First-principles data

* (101)-oriented alpha-cristobalite SiO2 with 4.9 Q3 Si-OH surface sites per nm², band of the Zr-N stretch of N bonded to two C and Zr (mixed with the skeletal bend at N bonded to two C and Zr; the lower in wavenumber of 2 such; one mode per cell) at the reacting site after the step O-SiMe3* + ZrCp(NMe2)3 → O-Zr(C5H5)(NMe2)2* + SiMe3(NMe2) (earlier: SiMe3(NMe2) binds at O-H and loses NMe2 as HNMe2), 1.6 nm² cell: r2SCAN+rVV10 (remark: not checked against measurements; the product may have lower forms) infrared intensity per cell for polarization perpendicular to the surface 0.0 km/mol
* H/Si(110) (H-capped everywhere but the reacting site), band of the antisymmetric deformation of SiH3 bonded to Ge (mixed with the antisymmetric deformation of SiH3 bonded to Si; 2 modes per cell) at the reacting site after the step Si2H6(g) → SiH3* + SiH3* (at two bonded surface atoms (bare Si and bare Ge)), 1.3 nm² cell: r2SCAN+rVV10 (remark: not checked against measurements; the product may have lower forms) infrared intensity per cell for polarization perpendicular to the surface 4.3 km/mol